Simulation summary

At the DFT-r2SCAN level, RuCuZn$_4$ (space group Cmmm) shows a magnitude of C$_Q$(Cu) of 43.3 MHz and a highest pure quadrupole resonance frequency of copper of 21.7 MHz.

According to DFT-r2SCAN, ScHfGe$_4$ (space group Amm2) has a magnitude of C$_Q$(Hf) of 268 MHz and a highest pure quadrupole resonance frequency of hafnium of 56.9 MHz.

According to r2SCAN+U, Sr$_2$MnTaO$_6$ (space group P2$_1$/c) has a magnitude of C$_Q$(Mn) of 28.9 MHz, a highest pure quadrupole resonance frequency of manganese of 8.64 MHz, an electric field gradient (EFG) V$_{zz}$ at tantalum nuclei of -16.0 ×10²¹ V/m², an EFG asymmetry parameter η at the Ta site of 0.14, a magnitude of C$_Q$(Ta) of 1227 MHz and a highest pure quadrupole resonance frequency of tantalum of 262 MHz.

At the r2SCAN+rVV10 level, RbGaAl$_2$Cl$_8$ (space group R$\bar{3}$) shows a magnitude of C$_Q$(Ga) of 0.139 MHz, a highest pure quadrupole resonance frequency of gallium of 0.070 MHz, an electric field gradient (EFG) V$_{zz}$ at aluminum nuclei of -0.148 ×10²¹ V/m², an EFG asymmetry parameter η at the Al site of 0.00, a magnitude of C$_Q$(Al) of 0.524 MHz and a highest pure quadrupole resonance frequency of aluminum of 0.157 MHz.

At the r2SCAN+rVV10 level, C30H32N4O2S2 (space group P-1) shows a magnitude of C$_Q$(S) of 34.1 MHz and a highest pure quadrupole resonance frequency of sulfur of 18.8 MHz.

At the r2SCAN+U level, CaCuIrO5 (space group P-1) shows a magnitude of C$_Q$(Cu) of 77.6 MHz and a highest pure quadrupole resonance frequency of copper of 39.2 MHz.

According to r2SCAN+U, Ba2MgFe2B2P4O18 (space group P-1) has a magnitude of C$_Q$(B) of 1.16 MHz and a highest pure quadrupole resonance frequency of boron of 0.583 MHz.

According to DFT-r2SCAN, CsPtIO$_6$ (space group P312) has a magnitude of C$_Q$(I) of 136 MHz, a highest pure quadrupole resonance frequency of iodine of 40.7 MHz, an electric field gradient (EFG) V$_{zz}$ at oxygen nuclei of -15.0 ×10²¹ V/m², an EFG asymmetry parameter η at the O site of 0.73, a magnitude of C$_Q$(O) of 9.28 MHz and a highest pure quadrupole resonance frequency of oxygen of 2.57 MHz.